Simulation summary

Within LC-ωPBE-D3(BJ)/SMD//B3LYP-D4, aqueous-phase HCl attack cleaving the Ge–N linkage of the GeF3-NHGe(OH)3 cluster representing an oxidized germanium nitride surface (associative route in 1 M pre-associated etchant with 3 extra explicit solvent waters) (remark: this method missed its lab check; no saddle was found, so a constrained structure stands in for it) is found to have a ΔG of TS5 (Ge–N cleavage) vs. separated reactants at 25 °C of -14.2 kJ/mol.
aqueous-phase scission of the silicon–oxygen bond in SiF3-OSiH3 (a molecular model for SiO2) by the OH⁻ ion (6 additional explicit H₂O, etchant at 1 mol L⁻¹, associative reaction path) was studied in ωB97M-V/C-PCM//B3LYP-D4 (remark: this method missed its lab check), where its ΔG of TS5 (Si–O cleavage) vs. separated reactants at 25 °C equals -35.6 kJ/mol and its relative free energy of the product complex (PC) at 25 °C, with the sum of the isolated reactants set to zero equals -64.7 kJ/mol.